Simulation summary

We ran HSE06 on r2SCAN geometries on an O atom (bonded to 1 In, 1 Ga and 1 Zn; 3.63 Å from the defect) at an O vacancy with one H 2.5 Å away (charge -1; as H on metal; the missing O was bonded to 2 Ga and 1 Zn; the metals nearest to the vacant site are Ga at 1.4 Å, Zn at 1.6 Å, Ga at 2.9 Å, Ga at 3.4 Å and Zn at 3.4 Å) in amorphous In-Ga-Zn oxide (In:Ga:Zn = 2:3:1) (remark: such values missed their lab check; a learned potential made the glass; metals trap two of the electrons, and in HSE06 such forms are almost never as stable as charge +1) and found that its ¹⁷O C_Q is 6.17 MHz.
We ran DFT (r2SCAN) on an O atom (bonded to 2 Ga and 1 Zn; 3.26 Å from the defect) at an O vacancy with one H 3.0 Å away (charge -1; as H on metal; the missing O was bonded to 2 Ga and 2 Zn; the metals nearest to the vacant site are Ga at 1.1 Å, Ga at 1.7 Å, Zn at 2.5 Å, Ga at 3.2 Å and Zn at 3.4 Å) in amorphous ternary oxide containing gallium and zinc in a mole ratio of 2 to 1 (remark: such values missed their lab check; a learned potential made the glass; metals trap two of the electrons; includes a lasting rearrangement of the glass) and found that its ¹⁷O C_Q is 6.11 MHz and its electric-field-gradient (EFG) asymmetry η is 0.45.